{"compound": "adsorbate-free Ru(0001)", "system": "band of the in-plane vibration of H bonded to three Ru (the higher in wavenumber of 2 such; one mode per cell) at the reacting site after the step NH3 → NH2* + H* (NH3 dissociates at a bond to H), 1.0 nm² surface cell", "method": "DFT (PBEsol)", "remark": "such values missed their lab check in r2SCAN+rVV10; the product may have lower forms", "harm. freq. [cm^-1]": 868}
{"compound": "α-Al2O3", "space_group": "R-3c, rhombohedral", "system": "P on the Al site, lowest-energy configuration for each charge state", "method": "HSE06 hybrid DFT", "remark": "not checked against measurements", "P_min (q = 0), lowest principal value of the elastic dipole tensor Pij (P > 0 for expansion) [eV]": 8.1, "middle principal value of the elastic dipole tensor Pij at q = 0 (positive = expands the crystal) [eV]": 8.1, "P1 in the 0 charge state (elastic dipole principal values ordered P1 ≥ P2 ≥ P3, positive for dilatation of the crystal) [eV]": 18.5}